Simulation summary

| Compound | Space group | System | Method | Remark | Result |
|---|---|---|---|---|---|
| MoSi2(530) | - | C11b structure, unreconstructed, vicinal to (110) | LDA on rescaled PBEsol geometries | not checked against measurements | work function Φ 4.71 eV |
| amorphous InGaZnO_x (In/Ga/Zn molar ratio 2/1/1) | - | O atom (bonded to 2 In and 2 Zn; 2.56 Å from the defect) at an O vacancy holding two H (charge +2; as one H on metal and a hydroxyl; the missing O was bonded to 1 In, 1 Ga and 2 Zn; nearest metals In at 1.8 Å, Zn at 2.0 Å, Zn at 2.2 Å, Ga at 2.4 Å and Zn at 3.6 Å) | r2SCAN | such values missed their lab check; a learned potential made the glass | ¹⁷O quadrupole coupling C_Q (eQV_zz/h) 3.24 MHz; electric-field-gradient (EFG) asymmetry η 0.38 |
| adlayer of TiCp on Si-terminated C49-TiSi2(021) (axes a < c < b) | - | simulation cell of 1.36 nm² in the surface plane | RPBE//rev-vdW-DF2 | not checked against measurements; at best metastable in rev-vdW-DF2; a forced packing, past saturation | ΔEf per adsorbate at 5.2 nm^-2 vs. Ti(s), CH4(g), H2(g), mean 6.25 eV |
| CpH(ads) on Mo(110) | - | - | detailed balance with unit sticking on r2SCAN+rVV10//rev-vdW-DF2 | the same calculation in rev-vdW-DF2 missed its lab check on binding energies | log10 k_des (s⁻¹) at 200 °C -12.0; log10 k_des (s⁻¹) at 300 °C -6.7; log10 k_des (s⁻¹) at 400 °C -3.1 |
| hydrogen-occupied oxygen vacancy (one H) in a-In-Ga-Zn-O, metal atomic ratio In:Ga:Zn = 10:1:1 | - | 2 In and 1 Ga in the site's coordination shell, average of 3 such sites, electron chemical potential at the CBM, atomic references ½O2 and ½H2 | HSE06 | a learned potential made the glass; not checked against measurements | E^f (q = +1) 2.94 eV |
| second intermediate in the aqueous cleavage of the Ge-Si bond of GeH(GeH3)2-SiH3 (a cluster model of SiGe) by F⁻ | - | 3 further explicit waters, etchant at 1 mol/L, direct path with no adduct; at this point: with the bond broken and a new group on the center | B3LYP-D4/C-PCM | - | length of the Ge–Si bond to the leaving group 4.506 Å |
| YAl3N4 | Cm, No. 8 | Mo replacing Y, chemically ordered alloy | G0W0@r2SCAN + r2SCAN relaxation energies | less sure for a partly filled d or f shell; an unsure finite-size correction; the host's gap may be too narrow; not converged with the cell's size; not checked against measurements | triple donor level (3+/2+) above Ev 1.09 eV |
| reaction Ni(iPr-amd)2(g) + 4 SiH2I2(g) → NiSi2(s) + 2 CH3CH(CH3)NC(CH3)NC(CH3)CH3(g) + 2 SiI4(g) + 5 H2(g) | - | iPr-amd: N,N'-diisopropylacetamidinate | ωB97M(2) with measured sublimation enthalpies and rev-vdW-DF2's formation energy of the solid | the same calculation in ωB97M-V missed its lab check | heat of reaction at 298 K (ΔH) -0.48 eV |
| Langmuir–Hinshelwood step cyclo[CCHCHCHCH](a) + O(a) → cyclo[CCCHCHCH](a) + OH(a) over Ru(10-11) | - | - | rev-vdW-DF2 | not checked against measurements | reaction energy relative to isolated adsorbed species, without coadsorbate interactions 0.49 eV |
| amorphous InGaZnO_x (In/Ga/Zn molar ratio 1/3/2) | - | H atom (of a hydroxyl; nearest O at 0.982 and 1.74 Å; its O has Zn at 1.98 Å (which has 5 O), In at 2.15 Å (6 O)) at interstitial H (charge -1; as a hydroxyl; nearest metals Zn at 2.4 Å, In at 2.7 Å, In at 2.8 Å, Ga at 2.8 Å and Ga at 3.0 Å) | HSE06 on r2SCAN geometries | such values missed their lab check, which had only other elements; a learned potential made the glass; it may ionize in a larger cell; metals trap two of the electrons, and in HSE06 such forms are almost never as stable as charge +1 | C_Q (e²qQ/h) of ²H 0.236 MHz; electric-field-gradient (EFG) asymmetry η 0.04 |
| BN | F-43m | C on B's site, charge +1, no free-carrier scattering, 1e20 defects/cm³, 300 K, relaxation-time approximation | HSE06 (partly with r2SCAN force constants) + T-matrix and Boltzmann transport | the same calculation in r2SCAN missed its lab check on dopants that give free carriers; the defect's scattering is probably a little low | frequency up to which the spectral thermal conductivity integrates to 50% of κ_lat 10 THz; phonon mean free path Λ corresponding to a normalized cumulative thermal conductivity of 50% 330 nm |
| amorphous InGaZnO_x (In/Ga/Zn molar ratio 2/3/1) | - | O atom (bonded to 1 In and 2 Ga; 2.62 Å from the defect) at interstitial H (charge -1; as H on metal; nearest metals Ga at 1.6 Å, Zn at 1.7 Å, Ga at 2.5 Å, Ga at 3.0 Å and In at 3.0 Å) | r2SCAN | such values missed their lab check; a learned potential made the glass; usually not the lowest form at this charge; includes a lasting rearrangement of the glass | ¹⁷O quadrupole coupling C_Q (eQV_zz/h) 3.63 MHz; electric-field-gradient (EFG) asymmetry η 0.08 |
| Pca2_1 ZrO2:(La,Y) with 3.12% La and 3.12% Y on the cation sublattice and 1.56% charge-compensating V_O on the O sublattice | - | cell and ions relaxed to zero stress, single Zr30LaYO63 SQS cell | r2SCAN+rVV10 | - | V/N_cation 34.33 Å³; mean polar off-site displacement of the anion sublattice from fluorite 0.279 Å |
| [RuF2(OH)2(H2O)2](aq) | - | octahedral structure, 2S + 1 = 3 | ωB97M-V/SMD//B3LYP-D4 with no outer waters | - | HOMO energy -10.059 eV; lowest virtual orbital energy εL (possibly a diffuse state) -1.029 eV; solvation energy from a continuum solvent model -186.5 kJ/mol; electric dipole moment 10.52 D |
| decomposition CH3N(CH2)CH2CH(CH3)O* → CH3CH(O)CH2N(CH2)CH2* + H* over Ni-terminated δ-Ni2Si(100), indexed with b < a < c | - | - | harmonic transition-state theory on RPBE//rev-vdW-DF2 | - | log10(k1/s⁻¹), forward step, T = 200 °C 6.8; log10(k1/s⁻¹), forward step, T = 300 °C 7.9; log10(k1/s⁻¹), forward step, T = 400 °C 8.7; log10 kb (s⁻¹ per site, unit coverages) at 300 °C 7.9 |
| beta-Si3N4 | - | interstitial C, lowest-energy configuration for each charge state | DD-r2SCAN | the supercell may bias an open shell's anisotropy; not checked against measurements | lowest of the three principal elastic dipole components, charge -1, Fermi level pinned to the VBM (positive = lattice dilation) 1.7 eV; intermediate principal value of the elastic dipole tensor (positive = expansive) for charge state -1, Fermi level at the VBM 7.8 eV; highest principal component of the elastic dipole tensor, P_max (charge state -1, Fermi level at the valence band maximum, positive for expansion of the host) 14.6 eV |
| InGaZnO4 | P2/m, No. 10 | complex of N replacing O and an O vacancy, ordered cation arrangement, most stable geometry at each charge q | r2SCAN | not checked against measurements | relaxation volume of the defect with charge -1, electron chemical potential at the VBM -4.5 Å³; relaxation volume ΔV_rel of the -1 charge state, Fermi energy at the conduction band edge -7.7 Å³; ∂E^f/∂ε_biax, (001) plane, tensile ε > 0, q = -1, EF = VBM 53 meV/%; strain coefficient of the formation energy for uniaxial stress along [100], tension positive, charge state q = -1, EF = VBM 30 meV/% |
| Zn/Zr co-substituted wurtzite AlN with cation-site fractions of 25% Zn and 25% Zr | - | stress-free, Al24Zn12Zr12N48 SQS supercell, one configuration, monodomain | LDA | not checked against measurements | elastic modulus C11 277 GPa; elastic modulus C12 149 GPa; elastic modulus C13 133 GPa; elastic modulus C33 208 GPa; elastic modulus C44 82 GPa |
| hydroxylated monoclinic HfO2(-111), with 2.3 terminal OH and 2.3 bridging OH per nm² | - | Cl atom (bonded to Si, and to Hf of the surface; Cl-Si 2.14 Å, Cl-surface Hf 2.99 Å) of intact adsorbed SiCl4, coverage 0.76 per nm² | PBEsol ΔSCF on r2SCAN+rVV10 geometries | not checked against measurements; at best metastable, as a reacted form is lower | ΔBE(Cl 2p3/2) vs. Cl bonded to Si in SiCl4(g) -1.82 eV |
| wurtzite AlN | P63mc | As on Al's site | DD-RSH-CAM | a further charge may be stable | highest stable charge state 2 e |
| a free-standing (100) film of 8 cation layers cut from rock salt (Fm-3m) MgO | - | 2×2 cell, with 2 HCl taken up on each face per 35 Å² cell | LDA on r2SCAN+rVV10 geometries | not checked against measurements | specific surface energy (mean of both faces, relative to the crystal and free HCl at 0 K) 0.20 J/m2; energy relative to the bulk rock salt (Fm-3m) phase and free HCl at 0 K 27.4 meV per cation; ΔE_ads per HCl vs. the bare slab (exothermic if negative) -1.087 eV |
| YRu2Si2 | I4/mmm, No. 139 | r²SCAN geometry | r2SCAN + Boltzmann transport with a constant mean free path | this method missed its lab check | ordinary Hall coefficient R0 at 295 K in a weak field parallel to a (negative for electron-like carriers) 2.03 ×10⁻¹⁰ m³/C; 295 K low-field ordinary Hall coefficient (B along c, electrons negative, holes positive) 1.09 ×10⁻¹⁰ m³/C; directionally averaged low-field Hall coefficient R0 at T = 295 K 1.72 ×10⁻¹⁰ m³/C |
| gas-phase insertion pathway from GeCl4 + SiF2 to GeCl3SiClF2 | - | - | r2SCAN-D4//ωB97X-D3(BJ) | the same calculation in ωB97M-V missed its lab check on activation energies | enthalpic barrier at 298 K from infinitely separated reactants along the singlet reaction path 26.8 kJ/mol |
| bare Ge(100), with buckled dimers (p(2×2)) | - | GeH4 adsorbed, 1.28 nm² cell | transition-state theory on r2SCAN+rVV10 | - | Arrhenius activation energy of molecular desorption at 250 °C 0.32 eV; log10 of the pre-exponential factor for molecular desorption in s⁻¹ at 250 °C 14.5; log10[k_des,mol (s⁻¹)] at 150 °C 10.7; log10[k_des,mol (s⁻¹)] at 250 °C 11.5; log10[k_des,mol (s⁻¹)] at 350 °C 12.0; log10[k_des,mol (s⁻¹)] at 450 °C 12.3 |
| Cl substituting for Co at the Σ3 (112)[1-10] symmetric tilt boundary in fluorite CoSi2 | - | 1 solute atom per 1.04 nm² | r2SCAN | not checked against measurements | ΔE_seg for the lowest-energy segregation site, bulk CoSi2 substitutional reference (negative = attractive) -0.53 eV |
| gas-phase bond fission of PH2Cl yielding PH2 + Cl | - | - | B2GP-PLYP-D3(BJ)//ωB97X-D3(BJ) | not checked against measurements | dissociation energy at 0 K 3.22 eV |
| gas-phase reaction B(allyl)Cl2 → BCl2 + allyl | - | - | ωB97M(2)//PBE0-D3(BJ) | not checked against measurements | DH_298 (bond dissociation enthalpy) 378.7 kJ/mol |
| gaseous SiH2I2 | - | 10 Pa in N2 carrier gas at 100 Pa | unimolecular rate theory on PBE0-D3(BJ) | the same calculation in ωB97M-V missed its lab check on main-group rates | log₁₀ of the overall single-step unimolecular decomposition rate (s⁻¹) at 100 °C -21.7; log₁₀ of the overall single-step unimolecular decomposition rate (s⁻¹) at 200 °C -14.3; log₁₀ of the overall single-step unimolecular decomposition rate (s⁻¹) at 300 °C -9.5; log₁₀ of the overall single-step unimolecular decomposition rate (s⁻¹) at 400 °C -6.2; temperature needed for one-step unimolecular decomposition at a total rate of 0.01 s⁻¹ 605 °C |
| P21/c HfO2 with 12.5% of the cations replaced by La, charge-balanced by O vacancies at 3.12% site concentration | - | -2% biaxial strain relative to the polar phase's (001) plane, lowest-energy orientation for this phase, one Hf28La4O62 SQS cell | r2SCAN+rVV10 | - | theoretical density 9.794 g/cm3; effective infrared-active mode frequency 324 1/cm |
| the gas-phase dissociation ZnMe(iBu)⁺ → ZnMe + iBu⁺ (rearranged) | - | - | ωB97M-V//ωB97X-D3(BJ) | not checked against measurements | energy change on dissociation at 0 K 1.01 eV |
| monoclinic ZrO2 | P2_1/c, No. 14 | complex of Si replacing Zr and interstitial H, charge -1, atom: O with 3 Zr at 2.08 to 2.13 Å, 2.1 Å from the defect | PBEsol ΔSCF on r2SCAN geometries | such values missed their lab check | O 1s binding energy shift with respect to the corresponding site in the pristine bulk -0.77 eV; O 1s BE shift referenced to the mean over O sites in the pristine host -0.55 eV |
| the gas-phase reaction SiH2I2 → SiI2 + H2 | - | - | transition-state theory on ωB97M(2)//PBE0-D3(BJ) with Lindemann falloff | the same calculation in ωB97M-V missed its lab check on main-group rates | log10 of the first-order rate constant in s⁻¹ at 300 °C under 100 Pa of N2 -11.5 |